First-principles data

| Crystal | Space group | System | Theory | Remark | Result |
|---|---|---|---|---|---|
| tetragonal TaRu | - | - | PBEsol | - | density of states N(E) averaged over approximately E_F ± 0.2 eV 1.000 states/eV per atom; mean magnitude of the group velocity on the Fermi surface 4.909 10⁵ m/s |
| 3R delafossite YCuO2 | - | biaxially strained by -1.2% in the (10-10) plane | LDA | - | calculated direct band gap 2.719 eV |
| Ti2Co3Ga | No. 166 | - | BEEF-vdW | - | E_f -0.32 eV atom⁻¹ |
| BaHTeI | P63mc | - | HSE06 | - | E_f -1.18 eV atom⁻¹ |
| W2CoPt9 | No. 123 | - | r2SCAN | - | B_0 274 GPa |
| ordered PbS0.5Se0.5 | - | sheet, biaxial strain ε_∥ = -1.6% | PBEsol | - | energy difference ΔE with respect to the unstrained lattice 6.470 meV per atom; mean normal membrane stress (tension positive) -1.453 N/m |
| Sr4Al5Ga | Amm2 | - | PBEsol | - | θ_D from the mean sound velocity 289.4 K |
| InLiS | No. 166 | - | r2SCAN | doubtful: the average over energy may be far from the value at the Fermi level itself, and can even change the other way | density of states N(E) averaged over approximately E_F ± 0.4 eV 0.137 states/eV per atom |
| Ca2Pd3AgGa4 | No. 115 | - | optB88-vdW | - | density of states N(E) averaged over approximately E_F ± 0.2 eV 0.513 states/eV per atom |
| HfV2WO10 | P4 | at 10 GPa | r²SCANh | - | calculated direct band gap 2.154 eV; median energy of optical excitations 6.883 eV |
| CuAuLi8 | I41/a | -1% biaxial strain in the (001) plane | HSE06 | - | mean atomic volume 16.2 Å³ per atom |
| SrNiGe2 | No. 63 | biaxially strained by +2.4% in the (010) plane | EV93 | - | density of states N(E) averaged over approximately E_F ± 0.2 eV 0.544 states/eV per atom |
| Fe5MnNi6 | No. 71 | - | SevenNet-l3i5 (machine-learned potential) | - | E_f -0.09 eV atom⁻¹ |
| ScOI | No. 59 | - | SevenNet-0+D3(BJ) (machine-learned potential) | - | mean atomic volume 23.0 Å³ per atom |
| Fe3GaAl2 | No. 123 | - | PBEsol | - | lowest optical phonon frequency at Γ (imaginary shown as negative) 159.2 cm-1 |
| MgGa2SnN4 | Pmm2 | - | WC | - | E_f -0.42 eV atom⁻¹ |